DFT results

* Bi2Cd2Sr [P-3m1]: MACE-MPA-0 (machine-learned potential) (remark: without LO-TO splitting) top zone-centre optical mode 101 cm^-1
* C5Ge3Pb4 [P3m1]: PET-OMat-S (machine-learned potential) (remark: without LO-TO splitting) top zone-centre optical mode 1204 cm^-1